crystal  space group  method  compression modulus [GPa]
vanadium selenide (VSe)  P6̄m2  PET-OMAD-S (machine-learned potential)  147